compound, symmetry, method, density [g/cm³], energy above competing phases [meV/atom], cohesive energy [eV/atom], states at Fermi level [per eV per atom]
hexagonal Th5Sn4, P63/mcm, r2SCAN+rVV10, 10.22, -42, 5.76, 0.66